Simulation summary

When YWO4 (Cmmm, No. 65) ((010)-plane biaxial strain: +3%) is calculated with LDA, the volume per atom is 13.2 Å3/atom.